Computed values

Crystal  Symmetry  Case  Method  Remark  Result
Sr2AsCl  R-3m, rhombohedral  (11-20) slab, slab thickness = 8.9 Å  HISS  doubtful: it includes the strain energy of another functional's geometry  E_surf 0.69 J/m²
Cu4In2SnSb  Pm, monoclinic  -  MACE-MPA-0 (machine-learned potential)  -  incompressibility 69 GPa
Zn2CrAl3O8  R-3m, rhombohedral  neutral Al-on-Zn antisite defect, 28 atoms/cell  LDA+U  -  calculated largest gap near EF 2.781 eV; calculated energy of the lowest unoccupied state relative to the highest occupied state 0.000 eV
Y3ScIn4  P4/mmm, tetragonal  neutral In vacancy (8-fold site), 32-atom cell, μi = μi(pure element)  HSE  doubtful: it includes the strain energy of another functional's geometry  formation energy 1.26 eV